Simulation summary

gaseous CHBrI2, name: bromodiiodomethane
functional: binary-encounter-Bethe (BEB) theory on G0W0 levels//ωB97X-D3(BJ)
remark: not checked against measurements
electron-impact ionisation rate coefficient for Maxwellian electrons at kT = 2 eV: 8.6e-16 m³/s
electron-impact ionisation rate coefficient for Maxwellian electrons at kT = 3 eV: 6.2e-15 m³/s
electron-impact ionisation rate coefficient for Maxwellian electrons at kT = 5 eV: 3.5e-14 m³/s
electron-impact ionisation rate coefficient for Maxwellian electrons at kT = 10 eV: 1.5e-13 m³/s

gaseous Ru(NH3), name: ammineruthenium
functional: binary-encounter-Bethe (BEB) theory on G0W0 levels//ωB97X-D3(BJ)
remark: not checked against measurements; a ground state's spin is unsure
electron-impact ionisation rate coefficient for Maxwellian electrons at kT = 2 eV: 3.9e-15 m³/s
electron-impact ionisation rate coefficient for Maxwellian electrons at kT = 3 eV: 1.4e-14 m³/s
electron-impact ionisation rate coefficient for Maxwellian electrons at kT = 5 eV: 4.5e-14 m³/s
electron-impact ionisation rate coefficient for Maxwellian electrons at kT = 10 eV: 1.4e-13 m³/s

gaseous LaCl2(OMe), name: dichloro(methoxo)lanthanum
functional: binary-encounter-Bethe (BEB) theory on G0W0 levels//ωB97X-D3(BJ)
remark: not checked against measurements
electron-impact ionisation rate coefficient for Maxwellian electrons at kT = 2 eV: 4.8e-16 m³/s
electron-impact ionisation rate coefficient for Maxwellian electrons at kT = 3 eV: 4.1e-15 m³/s
electron-impact ionisation rate coefficient for Maxwellian electrons at kT = 5 eV: 2.6e-14 m³/s
electron-impact ionisation rate coefficient for Maxwellian electrons at kT = 10 eV: 1.3e-13 m³/s

gaseous SiMe3(OCH2CF3), name: trimethyl(2,2,2-trifluoroethoxy)silane
functional: binary-encounter-Bethe (BEB) theory on G0W0 levels//ωB97X-D3(BJ)
remark: not checked against measurements
electron-impact ionisation rate coefficient for Maxwellian electrons at kT = 2 eV: 2.3e-16 m³/s
electron-impact ionisation rate coefficient for Maxwellian electrons at kT = 3 eV: 2.4e-15 m³/s
electron-impact ionisation rate coefficient for Maxwellian electrons at kT = 5 eV: 2e-14 m³/s
electron-impact ionisation rate coefficient for Maxwellian electrons at kT = 10 eV: 1.2e-13 m³/s

gaseous SiMe2(tBu), name: (tert-butyl)dimethylsilicon
functional: binary-encounter-Bethe (BEB) theory on G0W0 levels//ωB97X-D3(BJ)
remark: not checked against measurements
electron-impact ionisation rate coefficient for Maxwellian electrons at kT = 2 eV: 8.2e-16 m³/s
electron-impact ionisation rate coefficient for Maxwellian electrons at kT = 3 eV: 5.5e-15 m³/s
electron-impact ionisation rate coefficient for Maxwellian electrons at kT = 5 eV: 3.3e-14 m³/s
electron-impact ionisation rate coefficient for Maxwellian electrons at kT = 10 eV: 1.6e-13 m³/s

gaseous GeOF, name: fluorooxogermanium
functional: binary-encounter-Bethe (BEB) theory on G0W0 levels//ωB97X-D3(BJ)
remark: not checked against measurements
electron-impact ionisation rate coefficient for Maxwellian electrons at kT = 2 eV: 7e-17 m³/s
electron-impact ionisation rate coefficient for Maxwellian electrons at kT = 3 eV: 7.4e-16 m³/s
electron-impact ionisation rate coefficient for Maxwellian electrons at kT = 5 eV: 5.8e-15 m³/s
electron-impact ionisation rate coefficient for Maxwellian electrons at kT = 10 eV: 3.4e-14 m³/s

gaseous SiFClI, name: chlorofluoroiodosilyl radical
functional: binary-encounter-Bethe (BEB) theory on G0W0 levels//ωB97X-D3(BJ)
remark: not checked against measurements
electron-impact ionisation rate coefficient for Maxwellian electrons at kT = 2 eV: 4e-16 m³/s
electron-impact ionisation rate coefficient for Maxwellian electrons at kT = 3 eV: 3.2e-15 m³/s
electron-impact ionisation rate coefficient for Maxwellian electrons at kT = 5 eV: 2e-14 m³/s
electron-impact ionisation rate coefficient for Maxwellian electrons at kT = 10 eV: 9.5e-14 m³/s

gaseous Y(SiH3)Cl2, name: dichloro(silyl)yttrium
functional: binary-encounter-Bethe (BEB) theory on G0W0 levels//ωB97X-D3(BJ)
remark: not checked against measurements
electron-impact ionisation rate coefficient for Maxwellian electrons at kT = 2 eV: 6e-16 m³/s
electron-impact ionisation rate coefficient for Maxwellian electrons at kT = 3 eV: 4.7e-15 m³/s
electron-impact ionisation rate coefficient for Maxwellian electrons at kT = 5 eV: 2.8e-14 m³/s
electron-impact ionisation rate coefficient for Maxwellian electrons at kT = 10 eV: 1.3e-13 m³/s

gaseous PhNO2, name: nitrobenzene
functional: binary-encounter-Bethe (BEB) theory on G0W0 levels//ωB97X-D3(BJ)
remark: not checked against measurements
electron-impact ionisation rate coefficient for Maxwellian electrons at kT = 2 eV: 3.4e-16 m³/s
electron-impact ionisation rate coefficient for Maxwellian electrons at kT = 3 eV: 2.9e-15 m³/s
electron-impact ionisation rate coefficient for Maxwellian electrons at kT = 5 eV: 2e-14 m³/s
electron-impact ionisation rate coefficient for Maxwellian electrons at kT = 10 eV: 1.1e-13 m³/s

gaseous In(OH)2, name: dihydroxoindium
functional: binary-encounter-Bethe (BEB) theory on G0W0 levels//ωB97X-D3(BJ)
remark: not checked against measurements
electron-impact ionisation rate coefficient for Maxwellian electrons at kT = 2 eV: 2.5e-16 m³/s
electron-impact ionisation rate coefficient for Maxwellian electrons at kT = 3 eV: 1.9e-15 m³/s
electron-impact ionisation rate coefficient for Maxwellian electrons at kT = 5 eV: 1.1e-14 m³/s
electron-impact ionisation rate coefficient for Maxwellian electrons at kT = 10 eV: 5.7e-14 m³/s

gaseous N2O, name: nitrous oxide
functional: binary-encounter-Bethe (BEB) theory on G0W0 levels//ωB97X-D3(BJ)
remark: not checked against measurements
electron-impact ionisation rate coefficient for Maxwellian electrons at kT = 2 eV: 2.6e-17 m³/s
electron-impact ionisation rate coefficient for Maxwellian electrons at kT = 3 eV: 3.3e-16 m³/s
electron-impact ionisation rate coefficient for Maxwellian electrons at kT = 5 eV: 3e-15 m³/s
electron-impact ionisation rate coefficient for Maxwellian electrons at kT = 10 eV: 2.1e-14 m³/s

gaseous AlMe2(NiPr2), name: (diisopropylamido)dimethylaluminium
functional: binary-encounter-Bethe (BEB) theory on G0W0 levels//ωB97X-D3(BJ)
remark: not checked against measurements
electron-impact ionisation rate coefficient for Maxwellian electrons at kT = 2 eV: 7.9e-16 m³/s
electron-impact ionisation rate coefficient for Maxwellian electrons at kT = 3 eV: 6.2e-15 m³/s
electron-impact ionisation rate coefficient for Maxwellian electrons at kT = 5 eV: 4.1e-14 m³/s
electron-impact ionisation rate coefficient for Maxwellian electrons at kT = 10 eV: 2.1e-13 m³/s

gaseous HfH3Cl, name: chlorotrihydridohafnium
functional: binary-encounter-Bethe (BEB) theory on G0W0 levels//ωB97X-D3(BJ)
remark: not checked against measurements
electron-impact ionisation rate coefficient for Maxwellian electrons at kT = 2 eV: 2.2e-16 m³/s
electron-impact ionisation rate coefficient for Maxwellian electrons at kT = 3 eV: 2.1e-15 m³/s
electron-impact ionisation rate coefficient for Maxwellian electrons at kT = 5 eV: 1.5e-14 m³/s
electron-impact ionisation rate coefficient for Maxwellian electrons at kT = 10 eV: 7.3e-14 m³/s

gaseous ZnH(NEt2), name: (diethylamido)hydridozinc
functional: binary-encounter-Bethe (BEB) theory on G0W0 levels//ωB97X-D3(BJ)
remark: not checked against measurements
electron-impact ionisation rate coefficient for Maxwellian electrons at kT = 2 eV: 6e-16 m³/s
electron-impact ionisation rate coefficient for Maxwellian electrons at kT = 3 eV: 4e-15 m³/s
electron-impact ionisation rate coefficient for Maxwellian electrons at kT = 5 eV: 2.4e-14 m³/s
electron-impact ionisation rate coefficient for Maxwellian electrons at kT = 10 eV: 1.2e-13 m³/s

gaseous PI3, name: phosphorus triiodide
functional: binary-encounter-Bethe (BEB) theory on G0W0 levels//ωB97X-D3(BJ)
remark: not checked against measurements
electron-impact ionisation rate coefficient for Maxwellian electrons at kT = 2 eV: 1.2e-15 m³/s
electron-impact ionisation rate coefficient for Maxwellian electrons at kT = 3 eV: 8.5e-15 m³/s
electron-impact ionisation rate coefficient for Maxwellian electrons at kT = 5 eV: 4.6e-14 m³/s
electron-impact ionisation rate coefficient for Maxwellian electrons at kT = 10 eV: 1.9e-13 m³/s

gaseous PCl2(hmds), name: (bis(trimethylsilyl)amino)dichlorophosphine
functional: binary-encounter-Bethe (BEB) theory on Hartree-Fock orbitals with an ωB97M-V threshold
remark: not checked against measurements
electron-impact ionisation rate coefficient for Maxwellian electrons at kT = 2 eV: 6e-16 m³/s
electron-impact ionisation rate coefficient for Maxwellian electrons at kT = 3 eV: 5.4e-15 m³/s
electron-impact ionisation rate coefficient for Maxwellian electrons at kT = 5 eV: 3.9e-14 m³/s
electron-impact ionisation rate coefficient for Maxwellian electrons at kT = 10 eV: 2.2e-13 m³/s

gaseous GaH2(OH2), name: aquadihydridogallium
functional: binary-encounter-Bethe (BEB) theory on G0W0 levels//ωB97X-D3(BJ)
remark: not checked against measurements
electron-impact ionisation rate coefficient for Maxwellian electrons at kT = 2 eV: 6.7e-16 m³/s
electron-impact ionisation rate coefficient for Maxwellian electrons at kT = 3 eV: 3.4e-15 m³/s
electron-impact ionisation rate coefficient for Maxwellian electrons at kT = 5 eV: 1.5e-14 m³/s
electron-impact ionisation rate coefficient for Maxwellian electrons at kT = 10 eV: 6e-14 m³/s

gaseous Te(NH2)(OtBu), name: amido(tert-butoxo)tellurium
functional: binary-encounter-Bethe (BEB) theory on G0W0 levels//ωB97X-D3(BJ)
remark: not checked against measurements
electron-impact ionisation rate coefficient for Maxwellian electrons at kT = 2 eV: 9.6e-16 m³/s
electron-impact ionisation rate coefficient for Maxwellian electrons at kT = 3 eV: 6.1e-15 m³/s
electron-impact ionisation rate coefficient for Maxwellian electrons at kT = 5 eV: 3.4e-14 m³/s
electron-impact ionisation rate coefficient for Maxwellian electrons at kT = 10 eV: 1.6e-13 m³/s

gaseous LaCl2(NHtBu), name: (tert-butylamido)dichlorolanthanum
functional: binary-encounter-Bethe (BEB) theory on Hartree-Fock orbitals with an ωB97M-V threshold
remark: not checked against measurements
electron-impact ionisation rate coefficient for Maxwellian electrons at kT = 2 eV: 5.9e-16 m³/s
electron-impact ionisation rate coefficient for Maxwellian electrons at kT = 3 eV: 4.8e-15 m³/s
electron-impact ionisation rate coefficient for Maxwellian electrons at kT = 5 eV: 3.2e-14 m³/s
electron-impact ionisation rate coefficient for Maxwellian electrons at kT = 10 eV: 1.7e-13 m³/s

gaseous ZrCl3Br, name: bromotrichlorozirconium
functional: binary-encounter-Bethe (BEB) theory on G0W0 levels//ωB97X-D3(BJ)
remark: not checked against measurements
electron-impact ionisation rate coefficient for Maxwellian electrons at kT = 2 eV: 3.2e-16 m³/s
electron-impact ionisation rate coefficient for Maxwellian electrons at kT = 3 eV: 3.3e-15 m³/s
electron-impact ionisation rate coefficient for Maxwellian electrons at kT = 5 eV: 2.4e-14 m³/s
electron-impact ionisation rate coefficient for Maxwellian electrons at kT = 10 eV: 1.3e-13 m³/s

gaseous RhCp(CO)(thf), name: carbonyl(cyclopentadienyl)(tetrahydrofuran)rhodium
functional: binary-encounter-Bethe (BEB) theory on G0W0 levels//ωB97X-D3(BJ)
remark: not checked against measurements
electron-impact ionisation rate coefficient for Maxwellian electrons at kT = 2 eV: 2.5e-15 m³/s
electron-impact ionisation rate coefficient for Maxwellian electrons at kT = 3 eV: 1.3e-14 m³/s
electron-impact ionisation rate coefficient for Maxwellian electrons at kT = 5 eV: 6.3e-14 m³/s
electron-impact ionisation rate coefficient for Maxwellian electrons at kT = 10 eV: 2.7e-13 m³/s

gaseous Hf(OMe)4, name: tetramethoxohafnium
functional: binary-encounter-Bethe (BEB) theory on G0W0 levels//ωB97X-D3(BJ)
remark: not checked against measurements
electron-impact ionisation rate coefficient for Maxwellian electrons at kT = 2 eV: 5.4e-16 m³/s
electron-impact ionisation rate coefficient for Maxwellian electrons at kT = 3 eV: 4.5e-15 m³/s
electron-impact ionisation rate coefficient for Maxwellian electrons at kT = 5 eV: 3e-14 m³/s
electron-impact ionisation rate coefficient for Maxwellian electrons at kT = 10 eV: 1.6e-13 m³/s